First-principles data

c-In2O3, Se(O) center by r²SCAN with HSE06 band edges (remark: an unsure finite-size correction; the host's gap may be too narrow) => (4+/2+) defect level above the top of the valence band 1.09 eV, (4+/2+) defect level below the bottom of the conduction band 1.51 eV